First-principles data

Ba$_{2}$O$_{3}$Pd, slab model of the (100) surface, thickness ≈ 10 Å, Pb substituted for the outermost Ba by r2SCAN → D(E) averaged from about 0.2 eV below to about 0.2 eV above E$_{F}$ 0.178 states/eV per atom
HfZrC2 (space group R-3m), (11-20) surface, 8.3 Å film by LDA → D(E) averaged from about 0.2 eV below to about 0.2 eV above E$_{F}$ 0.420 states/eV per atom